Formula & Space group & Method & Result \\
\hline
orthorhombic AsCuTe & Pbcn & r2SCAN & theoretical density 5.96 g/cm^3; energy above the convex hull of competing phases 10 meV/atom; cohesive energy 3.07 eV per atom; density of states at the Fermi level 0.04 per eV per atom \\
CuAlMo2O8 & P-1 & r2SCAN & theoretical density 2.86 g/cm^3; energy above the convex hull of competing phases 44 meV/atom; cohesive energy 5.57 eV per atom \\